Simulation summary

r2SCAN gives Ti4TaV [C2/m] a calculated band gap of 0.0 eV.
Experiment gives GeS2 (phase not stated) a band gap of 3.4 eV. r²SCAN+rVV10 predicts that tetragonal GeS2 [I-42d, tetragonal] has a calculated band gap of 2.8 eV.
an optimally tuned hybrid gives Mo2NaO8Tm [P4/nnc, tetragonal] (remark: 4f levels left out) a calculated band gap of 5.0 eV.
r²SCAN+rVV10 predicts that BrIrPr [P-3m1, trigonal] (remark: 4f levels left out) has a calculated band gap of 0.0 eV.
GW (G₀W₀@r²SCAN) gives CdDyRbSe3 [Cmcm, orthorhombic] (start: r²SCAN) (remark: 4f levels left out) a calculated band gap of 3.6 eV.
HSE06 gives CaSb4Te7 [P-3m1, trigonal] a calculated band gap of 0.5 eV.
evGW0 predicts that N2O11Zr7 [P1, triclinic] has a calculated band gap of 5.0 eV.
HSE06 predicts that Cu4S4Ti [I-42m, tetragonal] has a calculated band gap of 2.5 eV.
r²SCANh gives AlNaTe2 [I4/mcm, tetragonal] a calculated band gap of 2.3 eV.
PBEsol predicts that Ce3NpO8 [R-3m, rhombohedral] has a calculated band gap of 0.0 eV.
HSE06 gives Nd2PtO4 [I4/mmm] (remark: 4f levels left out) a calculated band gap of 0.9 eV.
r²SCANh predicts that ScMoO4 [Pbcn] has a calculated band gap of 1.1 eV.
HSE06 predicts that AgGaTeSe [Cc] has a calculated band gap of 1.3 eV.
HSE06 gives Li2Se2Zn [P3m1, trigonal] a calculated band gap of 2.5 eV.
HSE06+D3 predicts that ZnIn2GeN4 [Pc] has a calculated band gap of 1.8 eV.
HSE06 gives MgMnGeO4 [Pnma] a calculated band gap of 3.4 eV.